Relaxed structures from a DFT study of vanadium (V, which isn't a vacancy) on B's site in BN (F-43m)

They can include metastable forms and reference structures, such as a clean host or a free molecule. Learned potentials proposed many of the starting structures, and made any amorphous part.

A periodic cell (B107N108V, charge -1, net moment 3 μB), relaxed in HSE06:
216
Lattice="0 10.8294 0 -10.8294 0 0 0 0 10.8294" pbc="T T T"
B -3.61 0 0.001
B -9.002 1.828 0.022
B -5.415 1.807 0
B -7.205 3.625 0.004
B -9.022 5.415 0
B -5.416 5.413 0
B -1.807 5.414 -0.001
B -3.63 7.199 0.005
B 0 7.22 0.001
B -5.416 9.023 -0.001
B -1.852 8.978 0.039
V -0.043 10.788 0.039
N -6.313 0.906 0.905
N -2.713 0.898 0.902
N -8.081 2.749 0.906
N -4.515 2.711 0.904
N -0.899 2.713 0.898
N -9.924 4.516 0.905
N -6.308 4.521 0.904
N -2.711 4.514 0.904
N -8.118 6.315 0.904
N -4.525 6.305 0.905
N -0.906 6.313 0.906
N -9.932 8.116 0.902
N -6.315 8.118 0.904
N -2.759 8.071 0.912
N -8.116 9.931 0.899
N -4.517 9.923 0.906
N -9.763 1.066 1.055
N -1.106 9.723 1.108
B -8.99 0.039 1.836
B -5.416 0.001 1.807
B -10.79 1.839 1.836
B -7.206 1.818 1.811
B -3.608 1.802 1.803
B -9.012 3.624 1.811
B -5.412 3.613 1.807
B -1.802 3.608 1.802
B -7.217 5.417 1.807
B -3.614 5.409 1.808
B 0.001 5.414 1.807
B -9.027 7.221 1.803
B -5.42 7.215 1.808
B -1.818 7.2 1.819
B -7.221 9.028 1.802
B -3.63 9.011 1.819
B -0.038 8.978 1.852
B -1.851 10.791 1.852
N -8.083 0.91 2.746
N -4.516 0.904 2.712
N -0.902 0.898 2.713
N -9.92 2.747 2.746
N -6.309 2.715 2.714
N -2.707 2.706 2.707
N -8.115 4.521 2.714
N -4.513 4.511 2.711
N -0.904 4.514 2.711
N -9.926 6.313 2.712
N -6.319 6.317 2.711
N -2.717 6.305 2.717
N -8.123 8.123 2.707
N -4.525 8.113 2.717
N -9.932 9.927 2.713
N -6.315 9.926 2.711
N -0.911 8.07 2.759
N -2.759 9.918 2.759
B -7.205 0.005 3.624
B -0.001 -0.001 3.61
B -9.015 1.815 3.623
B -5.412 1.807 3.612
B -1.803 1.802 3.609
B -10.825 3.624 3.624
B -7.216 3.614 3.613
B -3.609 3.608 3.609
B -9.022 5.417 3.612
B -5.416 5.414 3.611
B -1.808 5.409 3.614
B -7.221 7.22 3.609
B -3.616 7.214 3.616
B -0.005 7.199 3.631
B -9.027 9.027 3.609
B -5.42 9.022 3.614
B -1.818 9.011 3.63
B -3.63 10.824 3.63
N -9.924 0.905 4.515
N -6.309 0.905 4.52
N -2.712 0.904 4.516
N -8.115 2.715 4.52
N -4.512 2.71 4.512
N -0.904 2.711 4.515
N -9.925 4.521 4.521
N -6.315 4.514 4.514
N -2.711 4.511 4.513
N -8.12 6.317 4.512
N -4.515 6.314 4.516
N -0.905 6.305 4.525
N -9.926 8.117 4.516
N -6.319 8.119 4.513
N -2.717 8.113 4.525
N -8.118 9.926 4.515
N -4.525 9.924 4.525
N -0.906 9.923 4.517
B -9.022 0.001 5.415
B -5.416 0 5.416
B -1.807 0.001 5.416
B -7.217 1.807 5.417
B -3.612 1.808 5.412
B 0.001 1.807 5.415
B -9.022 3.613 5.417
B -5.415 3.611 5.415
B -1.807 3.613 5.412
B -7.219 5.415 5.415
B -3.611 5.414 5.416
B 0 5.413 5.416
B -9.022 7.217 5.412
B -5.416 7.218 5.416
B -1.808 7.215 5.42
B -7.217 9.023 5.412
B -3.614 9.022 5.42
B 0.001 9.023 5.416
N -8.117 0.904 6.312
N -4.521 0.905 6.309
N -0.905 0.906 6.313
N -9.925 2.713 6.312
N -6.317 2.71 6.317
N -2.714 2.715 6.309
N -8.119 4.512 6.317
N -4.515 4.514 6.315
N -0.904 4.521 6.308
N -9.925 6.309 6.309
N -6.315 6.315 6.315
N -2.711 6.317 6.319
N -8.115 8.115 6.309
N -4.513 8.119 6.319
N -0.904 8.118 6.315
N -9.924 9.924 6.313
N -6.308 9.925 6.308
N -2.711 9.926 6.315
B -10.826 0.003 7.219
B -3.624 0.005 7.205
B -9.027 1.803 7.218
B -5.417 1.807 7.217
B -1.811 1.818 7.206
B -7.221 3.609 7.221
B -3.613 3.614 7.216
B -0.004 3.625 7.205
B -9.022 5.412 7.217
B -5.415 5.415 7.219
B -1.807 5.417 7.217
B -10.825 7.206 7.205
B -7.216 7.216 7.216
B -3.609 7.22 7.221
B -9.012 9.018 7.206
B -5.412 9.023 7.217
B -1.802 9.028 7.221
B -7.205 10.825 7.205
N -9.927 0.903 8.109
N -6.312 0.904 8.117
N -2.746 0.91 8.083
N -8.122 2.708 8.122
N -4.52 2.715 8.115
N -0.906 2.75 8.08
N -9.925 4.517 8.117
N -6.317 4.512 8.119
N -2.714 4.521 8.115
N -8.115 6.309 8.115
N -4.512 6.317 8.12
N -0.904 6.315 8.118
N -9.919 8.083 8.083
N -6.309 8.115 8.115
N -2.707 8.123 8.123
N -8.08 9.923 8.08
N -4.515 9.926 8.118
N -0.899 9.931 8.116
B -5.415 0.001 9.022
B -1.836 0.04 8.989
B -7.218 1.803 9.027
B -3.623 1.815 9.015
B -0.021 1.828 9.001
B -9.027 3.611 9.027
B -5.417 3.613 9.022
B -1.811 3.624 9.011
B -7.217 5.412 9.022
B -3.612 5.417 9.022
B 0.001 5.415 9.022
B -9.014 7.206 9.015
B -5.412 7.217 9.022
B -1.803 7.221 9.027
B -10.79 8.993 8.989
B -7.206 9.018 9.012
B -3.608 9.027 9.027
B -9.001 10.808 9.001
N -1.055 1.068 9.761
N -9.762 9.775 9.762
N -8.11 0.902 9.927
N -4.514 0.905 9.924
N -9.927 2.72 9.927
N -6.312 2.713 9.925
N -2.746 2.747 9.919
N -8.117 4.517 9.925
N -4.521 4.521 9.925
N -0.905 4.517 9.924
N -9.924 6.315 9.924
N -6.309 6.309 9.925
N -2.712 6.313 9.926
N -8.083 8.084 9.92
N -4.516 8.117 9.926
N -0.902 8.117 9.932
N -6.313 9.924 9.924
N -2.712 9.928 9.932
B -7.219 0.003 10.826
B -1.836 1.84 10.79
B -10.826 3.611 10.826
B -3.624 3.624 10.825
B -7.205 7.206 10.825
B -8.99 8.993 10.79

A periodic cell (B107N108V, net moment 2 μB), relaxed in HSE06:
216
Lattice="0 10.8294 0 -10.8294 0 0 0 0 10.8294" pbc="T T T"
B -7.215 0 0
B -3.614 0 0
B -8.981 1.849 0.026
B -5.415 1.808 0
B -7.204 3.626 0.003
B 0 3.614 0
B -9.022 5.415 0
B -5.415 5.415 0
B -1.808 5.415 0
B -3.626 7.204 0.003
B 0 7.216 0
B -5.415 9.022 0
B -1.848 8.981 0.026
N -6.314 0.905 0.905
N -2.713 0.901 0.901
N -8.086 2.744 0.908
N -4.515 2.711 0.904
N -0.901 2.712 0.901
N -9.925 4.515 0.905
N -6.309 4.52 0.904
N -2.711 4.515 0.904
N -8.118 6.314 0.904
N -4.52 6.309 0.904
N -0.905 6.314 0.905
N -9.929 8.117 0.901
N -6.314 8.118 0.904
N -2.744 8.086 0.908
N -8.117 9.928 0.901
N -4.515 9.925 0.905
N -9.777 1.052 1.053
N -1.052 9.777 1.052
B -8.981 0.025 1.848
B -5.415 0 1.808
B -10.804 1.848 1.848
B -7.203 1.815 1.815
B -3.613 1.806 1.806
B -9.014 3.627 1.815
B -5.412 3.614 1.808
B -1.806 3.613 1.806
B -7.216 5.417 1.808
B -3.614 5.412 1.808
B 0 5.415 1.808
B -9.023 7.217 1.806
B -5.417 7.216 1.808
B -1.815 7.203 1.815
B -7.217 9.023 1.806
B -3.627 9.015 1.815
B -0.026 8.981 1.848
B -1.848 10.804 1.848
N -8.086 0.908 2.744
N -4.515 0.904 2.711
N -0.901 0.901 2.713
N -9.921 2.744 2.744
N -6.31 2.714 2.714
N -2.708 2.708 2.708
N -8.116 4.52 2.714
N -4.512 4.512 2.71
N -0.904 4.515 2.711
N -9.926 6.314 2.711
N -6.317 6.317 2.71
N -2.714 6.31 2.714
N -8.122 8.122 2.708
N -4.52 8.116 2.714
N -0.908 8.086 2.744
N -9.929 9.928 2.713
N -6.314 9.926 2.711
N -2.744 9.921 2.744
B -7.204 0.003 3.626
B 0 0 3.614
B -9.014 1.815 3.627
B -5.412 1.808 3.614
B -1.806 1.806 3.613
B -10.827 3.626 3.626
B -7.215 3.614 3.614
B -3.61 3.611 3.61
B -9.022 5.417 3.614
B -5.415 5.415 3.611
B -1.808 5.412 3.614
B -7.219 7.219 3.61
B -3.614 7.215 3.614
B -0.003 7.204 3.626
B -9.023 9.023 3.613
B -5.417 9.022 3.613
B -1.815 9.015 3.627
B -3.626 10.827 3.626
N -9.925 0.905 4.515
N -6.309 0.904 4.52
N -2.711 0.904 4.515
N -8.116 2.714 4.52
N -4.512 2.71 4.512
N -0.904 2.711 4.515
N -9.925 4.52 4.52
N -6.316 4.514 4.514
N -2.71 4.512 4.512
N -8.12 6.317 4.512
N -4.514 6.315 4.514
N -0.904 6.309 4.52
N -9.926 8.118 4.515
N -6.317 8.12 4.512
N -2.714 8.116 4.52
N -8.118 9.926 4.515
N -4.52 9.925 4.52
N -0.905 9.925 4.515
B -9.022 0 5.415
B -5.415 0 5.415
B -1.808 0 5.415
B -7.216 1.808 5.417
B -3.614 1.808 5.412
B 0 1.808 5.415
B -9.022 3.614 5.417
B -5.415 3.612 5.415
B -1.808 3.614 5.412
B -7.218 5.415 5.415
B -3.611 5.415 5.415
B 0 5.415 5.415
B -9.022 7.216 5.412
B -5.415 7.218 5.415
B -1.808 7.216 5.417
B -7.216 9.022 5.412
B -3.613 9.022 5.417
B 0 9.022 5.415
N -8.118 0.904 6.314
N -4.52 0.904 6.309
N -0.905 0.905 6.314
N -9.926 2.711 6.314
N -6.317 2.71 6.317
N -2.714 2.714 6.31
N -8.12 4.512 6.317
N -4.514 4.514 6.316
N -0.904 4.52 6.309
N -9.925 6.309 6.309
N -6.316 6.315 6.316
N -2.71 6.317 6.317
N -8.116 8.116 6.31
N -4.512 8.12 6.317
N -0.904 8.118 6.314
N -9.925 9.925 6.314
N -6.309 9.925 6.309
N -2.711 9.926 6.314
B -3.626 0.003 7.204
B 0 0 7.216
B -9.023 1.806 7.217
B -5.417 1.808 7.216
B -1.815 1.815 7.203
B -7.219 3.611 7.219
B -3.614 3.614 7.215
B -0.003 3.626 7.204
B -9.022 5.412 7.216
B -5.415 5.415 7.218
B -1.808 5.417 7.216
B -10.827 7.204 7.204
B -7.215 7.216 7.215
B -3.61 7.219 7.219
B -9.014 9.014 7.203
B -5.412 9.022 7.216
B -1.806 9.023 7.217
B -7.204 10.827 7.204
N -9.929 0.901 8.117
N -6.314 0.904 8.118
N -2.744 0.908 8.086
N -8.122 2.708 8.122
N -4.52 2.714 8.116
N -0.908 2.744 8.086
N -9.926 4.515 8.118
N -6.317 4.512 8.12
N -2.714 4.52 8.116
N -8.116 6.31 8.116
N -4.512 6.317 8.12
N -0.904 6.314 8.118
N -9.921 8.086 8.086
N -6.31 8.116 8.116
N -2.708 8.122 8.122
N -8.086 9.921 8.086
N -4.515 9.926 8.118
N -0.901 9.928 8.117
B -5.415 0 9.022
B -1.848 0.025 8.981
B -7.217 1.806 9.023
B -3.627 1.815 9.014
B -0.026 1.848 8.981
B -9.023 3.613 9.023
B -5.417 3.614 9.022
B -1.815 3.627 9.014
B -7.216 5.412 9.022
B -3.614 5.417 9.022
B 0 5.415 9.022
B -9.014 7.203 9.014
B -5.412 7.216 9.022
B -1.806 7.217 9.023
B -10.804 8.981 8.981
B -7.203 9.015 9.015
B -3.613 9.023 9.023
B -8.981 10.804 8.981
N -1.053 1.052 9.777
N -9.777 9.776 9.777
N -8.117 0.901 9.929
N -4.515 0.905 9.925
N -9.929 2.712 9.929
N -6.314 2.711 9.926
N -2.744 2.744 9.921
N -8.118 4.515 9.926
N -4.52 4.52 9.925
N -0.905 4.515 9.925
N -9.925 6.314 9.925
N -6.309 6.309 9.925
N -2.711 6.314 9.926
N -8.086 8.086 9.921
N -4.515 8.118 9.926
N -0.901 8.117 9.929
N -6.314 9.925 9.925
N -2.713 9.928 9.929
V -10.828 0.001 10.828
B -1.848 1.848 10.804
B -3.626 3.626 10.827
B -7.204 7.204 10.827
B -8.981 8.981 10.804

A periodic cell (B107N108V, charge +1, net moment 1 μB), relaxed in HSE06:
216
Lattice="0 10.8294 0 -10.8294 0 0 0 0 10.8294" pbc="T T T"
B -7.206 0 0
B -3.624 0 0
B -5.415 1.81 0
B -8.968 1.856 0.004
B -7.203 3.626 0
B -3.627 3.626 0
B 0 3.618 0
B -9.021 5.415 0
B -5.415 5.415 0
B -1.809 5.415 0
B -7.203 7.203 0
B -3.627 7.203 0
B 0 7.211 0
B -5.415 9.02 0
B -1.861 8.974 0.004
N -6.314 0.904 0.905
N -2.72 0.906 0.906
N -8.091 2.736 0.906
N -4.517 2.712 0.905
N -0.904 2.71 0.902
N -9.926 4.513 0.904
N -6.311 4.519 0.904
N -2.711 4.515 0.904
N -8.119 6.314 0.904
N -4.518 6.31 0.904
N -0.904 6.316 0.904
N -9.926 8.118 0.902
N -6.313 8.117 0.905
N -2.738 8.093 0.906
N -8.11 9.924 0.906
N -4.516 9.925 0.905
N -9.785 1.02 1.021
N -1.044 9.811 1.019
B -5.415 0 1.81
B -7.201 1.814 1.814
B -3.622 1.812 1.812
B -9.015 3.625 1.812
B -5.414 3.615 1.809
B -1.811 3.618 1.811
B -7.216 5.416 1.808
B -3.614 5.414 1.808
B 0 5.415 1.808
B -9.018 7.211 1.811
B -5.416 7.214 1.809
B -1.814 7.204 1.811
B -7.208 9.017 1.812
B -3.628 9.016 1.813
B -0.004 8.98 1.849
B -8.968 0.004 1.856
B -10.826 1.85 1.85
B -1.861 10.825 1.855
N -8.091 0.905 2.736
N -4.517 0.904 2.712
N -0.904 0.902 2.711
N -9.923 2.73 2.73
N -6.312 2.712 2.713
N -2.71 2.709 2.71
N -8.118 4.517 2.712
N -4.513 4.513 2.71
N -0.904 4.514 2.71
N -9.926 6.315 2.71
N -6.317 6.316 2.71
N -2.711 6.313 2.712
N -8.12 8.12 2.71
N -4.517 8.117 2.712
N -0.907 8.1 2.73
N -9.926 9.927 2.711
N -6.313 9.925 2.712
N -2.738 9.924 2.736
B -7.203 0 3.626
B -3.627 0 3.626
B 0 0 3.619
B -9.015 1.812 3.625
B -5.414 1.809 3.615
B -1.811 1.811 3.618
B -7.216 3.614 3.614
B -3.612 3.613 3.613
B 0 3.623 3.623
B -9.022 5.416 3.614
B -5.415 5.415 3.612
B -1.808 5.414 3.614
B -7.217 7.216 3.613
B -3.613 7.216 3.614
B 0 7.206 3.623
B -9.018 9.018 3.618
B -5.416 9.021 3.615
B -1.814 9.018 3.625
N -9.926 0.903 4.514
N -6.311 0.904 4.519
N -2.711 0.904 4.515
N -8.118 2.711 4.517
N -4.513 2.71 4.513
N -0.904 2.71 4.515
N -9.926 4.517 4.517
N -6.316 4.513 4.514
N -2.709 4.513 4.513
N -8.121 6.316 4.513
N -4.513 6.316 4.514
N -0.904 6.312 4.517
N -9.926 8.119 4.515
N -6.317 8.119 4.513
N -2.711 8.118 4.517
N -8.119 9.925 4.515
N -4.518 9.925 4.519
N -0.904 9.926 4.514
B -9.021 0 5.415
B -5.415 0 5.415
B -1.809 0 5.415
B -7.216 1.808 5.416
B -3.614 1.808 5.413
B 0 1.808 5.415
B -9.022 3.614 5.416
B -5.415 3.612 5.415
B -1.808 3.614 5.414
B -7.218 5.415 5.415
B -3.612 5.415 5.415
B 0 5.415 5.415
B -9.022 7.216 5.414
B -5.415 7.217 5.415
B -1.808 7.216 5.416
B -7.216 9.021 5.413
B -3.614 9.021 5.416
B 0 9.021 5.415
N -8.119 0.904 6.314
N -4.518 0.904 6.311
N -0.904 0.903 6.316
N -9.926 2.71 6.315
N -6.317 2.71 6.316
N -2.711 2.711 6.313
N -8.121 4.513 6.317
N -4.513 4.513 6.316
N -0.904 4.517 6.313
N -9.926 6.312 6.312
N -6.316 6.316 6.316
N -2.709 6.316 6.317
N -8.118 8.118 6.313
N -4.513 8.119 6.316
N -0.904 8.119 6.315
N -9.926 9.926 6.316
N -6.311 9.925 6.311
N -2.711 9.925 6.314
B -7.203 0 7.203
B -3.627 0 7.203
B 0 0 7.211
B -9.018 1.811 7.212
B -5.416 1.809 7.214
B -1.814 1.811 7.204
B -7.217 3.613 7.216
B -3.613 3.614 7.216
B 0 3.623 7.206
B -9.022 5.414 7.216
B -5.415 5.415 7.217
B -1.808 5.416 7.216
B -7.216 7.216 7.216
B -3.612 7.216 7.216
B 0 7.206 7.206
B -9.016 9.018 7.204
B -5.414 9.021 7.214
B -1.811 9.018 7.211
N -9.926 0.902 8.119
N -6.313 0.904 8.117
N -2.738 0.905 8.093
N -8.12 2.709 8.12
N -4.518 2.712 8.117
N -0.907 2.73 8.1
N -9.926 4.514 8.119
N -6.317 4.513 8.12
N -2.711 4.517 8.118
N -8.119 6.312 8.118
N -4.513 6.316 8.12
N -0.904 6.315 8.119
N -9.923 8.099 8.099
N -6.312 8.117 8.117
N -2.71 8.12 8.12
N -8.092 9.924 8.093
N -4.517 9.925 8.117
N -0.904 9.927 8.119
B -5.415 0 9.02
B -1.862 0.004 8.974
B -7.208 1.812 9.017
B -3.628 1.814 9.016
B -0.004 1.85 8.979
B -9.018 3.618 9.018
B -5.416 3.615 9.021
B -1.814 3.625 9.018
B -7.216 5.413 9.021
B -3.614 5.416 9.021
B 0 5.415 9.021
B -9.015 7.204 9.018
B -5.414 7.214 9.021
B -1.811 7.211 9.018
B -10.826 8.979 8.98
B -7.201 9.016 9.016
B -3.622 9.017 9.017
B -8.968 10.825 8.974
N -1.046 1.019 9.81
N -9.785 9.808 9.809
N -8.11 0.905 9.924
N -4.516 0.904 9.925
N -9.926 2.71 9.928
N -6.313 2.712 9.925
N -2.738 2.736 9.924
N -8.119 4.515 9.926
N -4.518 4.519 9.926
N -0.904 4.513 9.926
N -9.926 6.316 9.926
N -6.311 6.31 9.926
N -2.711 6.314 9.926
N -8.091 8.093 9.924
N -4.517 8.117 9.925
N -0.904 8.118 9.927
N -6.314 9.925 9.925
N -2.72 9.923 9.924
V -10.828 0.002 10.827
B -1.862 1.856 10.826
B -8.968 8.973 10.826

A periodic cell (B107N108V, charge +2), relaxed in HSE06:
216
Lattice="0 10.8294 0 -10.8294 0 0 0 0 10.8294" pbc="T T T"
B -7.203 0 0
B -3.626 0 0
B -5.415 1.81 0
B -1.866 1.865 0.021
B -3.626 3.626 0.003
B 0 3.626 0
B -9.02 5.415 0
B -5.415 5.415 0
B -1.81 5.415 0
B -7.203 7.203 0.003
B 0 7.203 0
B -8.964 8.964 0.021
B -5.415 9.02 0
N -6.316 0.903 0.903
N -2.716 0.907 0.907
N -8.103 2.726 0.903
N -4.516 2.711 0.905
N -0.907 2.716 0.907
N -9.926 4.513 0.903
N -6.313 4.516 0.903
N -2.711 4.516 0.905
N -8.118 6.313 0.905
N -4.516 6.313 0.903
N -0.903 6.316 0.903
N -9.922 8.113 0.907
N -6.313 8.118 0.905
N -2.726 8.103 0.903
N -8.114 9.922 0.907
N -4.514 9.926 0.903
N -9.825 1.005 1.007
N -1.003 9.827 1.003
B -5.415 0 1.81
B -7.204 1.811 1.811
B -3.627 1.818 1.818
B -9.019 3.626 1.811
B -5.415 3.615 1.809
B -1.818 3.627 1.818
B -7.214 5.414 1.809
B -3.615 5.416 1.809
B 0 5.415 1.81
B -9.012 7.203 1.818
B -5.414 7.214 1.809
B -1.811 7.204 1.811
B -7.203 9.012 1.818
B -3.626 9.019 1.811
B -1.865 0.021 1.865
B -0.021 1.865 1.866
B -10.808 8.964 1.865
B -8.964 10.809 1.866
N -8.103 0.903 2.727
N -4.516 0.904 2.711
N -0.907 0.907 2.716
N -9.926 2.727 2.727
N -6.315 2.71 2.71
N -2.712 2.712 2.712
N -8.12 4.514 2.71
N -4.514 4.513 2.709
N -0.905 4.516 2.711
N -9.925 6.313 2.711
N -6.316 6.316 2.709
N -2.71 6.315 2.71
N -8.118 8.118 2.712
N -4.514 8.12 2.71
N -0.903 8.103 2.726
N -9.922 9.922 2.716
N -6.313 9.925 2.711
N -2.726 9.926 2.726
B -3.626 0.003 3.626
B 0 0 3.626
B -9.018 1.811 3.626
B -5.415 1.809 3.615
B -1.818 1.818 3.627
B -7.216 3.613 3.613
B -3.615 3.616 3.615
B -0.003 3.626 3.626
B -9.02 5.414 3.615
B -5.415 5.415 3.613
B -1.809 5.416 3.615
B -10.826 7.203 3.626
B -7.214 7.214 3.615
B -3.613 7.217 3.613
B -9.012 9.012 3.627
B -5.414 9.02 3.615
B -1.811 9.019 3.626
B -7.203 10.826 3.626
N -9.926 0.903 4.514
N -6.313 0.903 4.516
N -2.711 0.904 4.516
N -8.12 2.71 4.514
N -4.514 2.709 4.514
N -0.905 2.711 4.516
N -9.926 4.516 4.516
N -6.317 4.513 4.513
N -2.709 4.513 4.514
N -8.12 6.316 4.514
N -4.513 6.317 4.513
N -0.903 6.313 4.516
N -9.925 8.118 4.516
N -6.316 8.12 4.514
N -2.71 8.12 4.514
N -8.118 9.925 4.516
N -4.516 9.926 4.516
N -0.903 9.926 4.514
B -9.02 0 5.415
B -5.415 0 5.415
B -1.81 0 5.415
B -7.214 1.809 5.414
B -3.615 1.809 5.415
B 0 1.81 5.415
B -9.02 3.615 5.414
B -5.415 3.613 5.415
B -1.809 3.615 5.415
B -7.217 5.415 5.415
B -3.613 5.415 5.415
B 0 5.415 5.415
B -9.02 7.214 5.415
B -5.415 7.217 5.415
B -1.809 7.214 5.414
B -7.214 9.02 5.415
B -3.615 9.02 5.414
B 0 9.02 5.415
N -8.118 0.905 6.313
N -4.516 0.903 6.313
N -0.903 0.903 6.316
N -9.925 2.711 6.313
N -6.316 2.709 6.316
N -2.71 2.71 6.315
N -8.12 4.513 6.316
N -4.513 4.513 6.317
N -0.903 4.516 6.313
N -9.926 6.313 6.313
N -6.317 6.317 6.317
N -2.709 6.316 6.316
N -8.12 8.12 6.315
N -4.514 8.12 6.316
N -0.905 8.118 6.313
N -9.926 9.926 6.316
N -6.313 9.926 6.313
N -2.711 9.925 6.313
B -7.203 0.003 7.203
B 0 0 7.203
B -9.012 1.818 7.203
B -5.414 1.809 7.214
B -1.811 1.811 7.204
B -10.826 3.626 7.203
B -7.214 3.616 7.214
B -3.613 3.613 7.216
B -9.02 5.415 7.214
B -5.415 5.415 7.217
B -1.809 5.414 7.214
B -7.216 7.217 7.216
B -3.615 7.214 7.214
B -0.003 7.203 7.203
B -9.019 9.018 7.204
B -5.415 9.02 7.214
B -1.818 9.012 7.203
B -3.626 10.826 7.203
N -9.923 0.907 8.114
N -6.313 0.905 8.118
N -2.727 0.903 8.103
N -8.118 2.712 8.118
N -4.514 2.71 8.12
N -0.903 2.726 8.103
N -9.925 4.516 8.118
N -6.316 4.513 8.12
N -2.71 4.514 8.12
N -8.12 6.315 8.12
N -4.514 6.316 8.12
N -0.905 6.313 8.118
N -9.926 8.102 8.103
N -6.315 8.12 8.12
N -2.712 8.118 8.118
N -8.103 9.926 8.103
N -4.516 9.925 8.118
N -0.907 9.922 8.114
B -8.964 0.021 8.964
B -5.415 0 9.02
B -7.203 1.818 9.012
B -3.626 1.811 9.018
B -10.809 1.865 8.964
B -9.012 3.627 9.012
B -5.414 3.615 9.02
B -1.811 3.626 9.019
B -7.214 5.415 9.02
B -3.615 5.414 9.02
B 0 5.415 9.02
B -9.018 7.203 9.018
B -5.415 7.214 9.02
B -1.818 7.203 9.012
B -7.204 9.018 9.019
B -3.627 9.012 9.012
B -0.021 8.964 8.964
B -1.866 10.809 8.964
N -1.007 1.004 9.825
N -9.825 9.823 9.825
N -8.114 0.907 9.923
N -4.514 0.903 9.926
N -9.923 2.716 9.923
N -6.313 2.711 9.925
N -2.727 2.727 9.926
N -8.118 4.516 9.925
N -4.516 4.516 9.926
N -0.903 4.513 9.926
N -9.926 6.316 9.926
N -6.313 6.313 9.926
N -2.711 6.313 9.925
N -8.103 8.102 9.926
N -4.516 8.118 9.925
N -0.907 8.113 9.922
N -6.316 9.926 9.926
N -2.716 9.922 9.922
V -10.827 0.002 10.827
B -8.964 1.865 10.809
B -7.203 3.626 10.826
B -3.626 7.203 10.826
B -1.865 8.964 10.808
